Calculated properties

elementary step CH$_{2}$CHO* + * → CH$_{2}$CO* + H* on Cu(111) by r2SCAN+rVV10//rev-vdW-DF2 (remark: the same calculation in rev-vdW-DF2 missed its lab check) -> activation barrier from the adsorbed reactant 1.26 eV
individual Ru adatom on a one-atom-thick Rh overlayer lattice-matched to its Ru(0001) substrate by DFT (PBEsol) (remark: not checked against measurements; the added element's arrangement is assumed) -> hopping diffusion barrier in the easiest direction 0.265 eV
Si$_{3}$N$_{4}$ on polar-face GaN, Si atom (bonded to 4 N at 1.69 to 1.81 Å; 2.9 Å from the defect's centre; 3.2 Å into the amorphous Si3N4 from the interface at the N face (000-1) of GaN) at an N vacancy (charge +1; 5.5 Å into the amorphous Si3N4 from the interface at the Ga face (0001) of GaN) in a stack by HSE06 ΔSCF (remark: atoms' shifts narrowly missed their lab check; one small model of the interface; the frozen core made Si's shifts 12% too large in test molecules) -> core-level Si 2p binding-energy shift (relative to the mean line inside the amorphous Si3N4 without the defect) 0.92 eV
elementary step CF$_{4}$* + * → CF$_{3}$* + F* on Ir(211) by harmonic transition-state theory on r2SCAN+rVV10//rev-vdW-DF2 (remark: the same calculation in rev-vdW-DF2 missed its lab check on barriers; the barrier may be too low, as DFT didn't follow the whole path) -> log10 of the forward rate constant in s⁻¹ (200 °C) -2.9, log10 of the forward rate constant in s⁻¹ (300 °C) 0.0, log10 of the forward rate constant in s⁻¹ (400 °C) 2.1, log10 of the backward rate constant in s⁻¹ (300 °C, per site at unit coverages) -10.1, log10 of the reaction probability per collision from the gas (300 °C) -12.4